First-principles data

1. hexagonal W2TiSe6 (P-6m2): MS1 (remark: doubtful: it includes the strain energy of another functional's geometry) formation enthalpy -0.66 eV atom⁻¹
2. hexagonal Mo4CuGeC2 (P-6m2): PBEsol cell volume per atom 12.8 Å^3/atom